Simulation summary

KAuMoO₄ in #15 was studied in r2SCAN+rVV10, where its magnetic moment equals 0.00 μB/atom.